Computed values

| crystal | symmetry | system | method | remark | ionization energy [eV] |
|---|---|---|---|---|---|
| tetragonal ordered AlP0.2Sb0.8(100) | I-4 | film thickness 9.5 Å | r2SCAN | - | 4.7 |
| CdZn2S3 | Imm2 | (100) surface, 7.7 Å film | HISS | - | 7.1 |
| trigonal Zn2CdSe3(10-10) | P31m | film thickness 6.1 Å | r2SCAN+D3(BJ)-ATM | - | 6.0 |
| Ca2AgAuAs2 | P-6m2 | (11-20) surface, 8.8 Å film | rev-vdW-DF2 | - | 4.3 |
| trigonal ordered In0.25Al0.75P0.5Sb0.5(11-20) | P3m1 | film thickness 4.2 Å | HSE06 | - | 5.9 |
| ZnPS3 | - | Cd substituting for Zn in a sheet, 1 in 6 | TASK | - | 6.6 |
| monoclinic SnPb3S4(010) | P2_1/m | film thickness 6.2 Å | HSEsol | - | 4.8 |
| orthorhombic lithium aluminum diselenide(010) | Pna2_1 | film thickness 8.3 Å | revTPSS | - | 6.3 |
| D4 silver antimony ditelluride(110) | - | film thickness 12.0 Å | HSE06 | - | 4.5 |
| monoclinic CdSbP(100) | C2 | film thickness 6.6 Å | HISS | - | 4.8 |
| monoclinic scandium sesquitelluride(010) | C2/c | film thickness 12.2 Å | r2SCAN | - | 5.4 |
| orthorhombic titanium(II) chloride | Fmm2 | 2D sheet, 3-layer-thick film | rev-vdW-DF2 | - | 4.4 |
| GdS2 | P21/c | (001) surface, 7.8 Å film | HISS | - | 7.0 |
| monoclinic Sn3Mn2O8(100) | C2/m | film thickness 10.0 Å | WC | - | 4.4 |
| TiS3 | Cmcm | sheet, 1 layer | HISS | - | 6.1 |
| CsAuTe2Se | C2/c | (010) surface, 13.2 Å film | EV93 | - | 3.7 |
| PbFCl-type NdSeF(100) | - | film thickness 4.0 Å | TM | - | 6.2 |
| germanium(II) sulfide | - | substitutional aluminum on the germanium site in a sheet, 1/16 substitution | r2SCAN | doubtful | 5.0 |
| monoclinic calcium aluminum silicon nitride(100) | P2_1 | film thickness 14.7 Å | PBEsol | - | 3.8 |
| tetragonal YBa2O3F(100) | P4/nmm | film thickness 4.3 Å | BLYP | - | 3.2 |
| monoclinic ordered W0.4Mo0.6S0.4Se1.6 | Cm | 2D sheet, 2-layer-thick film | OFR2 | doubtful | 5.1 |
| monoclinic Sn2SrRb2Se4(010) | C2/m | film thickness 4.2 Å | PBEsol | - | 4.5 |
| CsTaSBr4 | C2 | (100) surface, 11.3 Å film | HSE06 | - | 7.3 |
| MnCa2Br6 | - | neutral manganese on the calcium site in a sheet, 27-atom supercell | HSE06 | - | 7.6 |
| orthorhombic ordered Cs0.5Rb0.5PbBi(010) | Imm2 | film thickness 14.0 Å | PBEsol | - | 3.6 |
| orthorhombic digallium pentatelluride | Cmc2_1 | 2D sheet, 2-layer-thick film | HLE16 | doubtful | 6.1 |
| NaHgSe | C2/m | (010) surface, 13.4 Å film | LDA | - | 5.2 |
| monoclinic hafnium dioxide(110) | - | film thickness 3.6 Å | TM | - | 6.6 |
| orthorhombic PbTe2(001) | Pnnm | film thickness 11.8 Å | PBEsol | - | 4.3 |
| orthorhombic Na2FrP(100) | Pmmn | film thickness 9.9 Å | HSE12s | - | 2.9 |
| Li2SnF6 | P42/mnm | (001) surface, 9.2 Å film | r2SCAN | - | 9.2 |
| trigonal CoAs2O6(10-11) | P-31m | film thickness 12.1 Å | HSE06 | not the ground state | 8.4 |